We ran DFT-HSE06 on chlorine in an interstitial position (Cl<sub>i</sub>) in 4H-carborundum (No. 186) (4H polytype, charge state +1) and found that its distance from Cl to C (the nearest C) is 1.66 Å, its stretching force constant between Cl and C (the nearest C) is 26.0 eV/Å², its distance from Cl to Si (the nearest Si) is 2.02 Å, its stretching force constant between Cl and Si (the nearest Si) is 16.5 eV/Å², its distance from Cl to C (the 2nd nearest C) is 2.22 Å and its stretching force constant between Cl and C (the 2nd nearest C) is 7.5 eV/Å².